Computed values

optB88-vdW//r2SCAN+rVV10 run on OH-terminated amorphous SiO2 (4.1 OH nm⁻²), HfCl4 adsorbed on a full inhibitor layer of trimethoxy(propyl)silane (bound by Si(nPr)(OMe)3 + H* → SiC5H13O2* + CH4O; 2.8 per nm²), 1.45 nm² cell (remark: not checked against measurements; one patch of a glass that a learned potential made; the slab has a lower form) finished: adsorption energy for molecular (undissociated) adsorption, negative if favourable = -1.01 eV